Crystal; Case; Theory; Remark; Mean nearest-neighbour distance of niobium [Å]; Shortest nearest-neighbour bond length at the niobium atom [Å]; max. Nb NN distance [Å]; Distance of Nb from the ideal lattice position [Å]; Magnetic moment per dopant atom [Bohr magnetons]; Average first-shell distance around the replaced atom in the undoped lattice [Å]
rutile GeO2 (P42/mnm) containing 2.2×10²¹ cm⁻³ substitutional Nb on Ge sites (6.25% site fraction); periodic array of neutral dopants, at the undoped r2SCAN lattice, site symmetry mmm; DFT (r2SCAN); not checked against measurements; 1.995; 1.990; 1.997; 0.00; 1; 1.888